First-principles data

Crystal & Symmetry & System & Theory & Remark & Result \\
\hline
Ti5CN4 & #166 & (10-110) slab, terminated by Ti5CN4 over Ti5CN4 & r2SCAN & - & work function 2.99 eV \\
delta-Pd2Al3 & P-3m1 & (01-11) surface, ending in Al over Pd & r2SCAN & - & tensile surface stress averaged over directions 0.4 N/m \\
monoclinic HfO2 & #14 & defect pair of a hafnium vacancy and fluorine substituting for oxygen & HSE06 & the host may rearrange around F_O–v_Hf(0) & net spin moment (charge 0) 1 μB \\
C7H12Li2O11S & P-1 & (001) surface, ending in 2 H over half a plane of H and 2 O, from the bulk band edges & HSE06 & - & ionization energy 5.41 eV \\